Calculated properties

| compound | space group | system | method | theoretical electronic band gap [eV] |
|---|---|---|---|---|
| V2Nb2PbO11 | No. 166 | - | DD-RSH-CAM | 4.61 |
| CdBaOPo(11-20) surface | No. 186 | 11.1 Å film | HISS | 2.47 |
| Ti2CuAl | P21/m | (001) surface, 22.5 Å film | DFT (PBEsol) | 0.00 |
| Mo2W3Nb4(10-10) surface | No. 164 | 11.7 Å film | HSE06 hybrid DFT | 0.00 |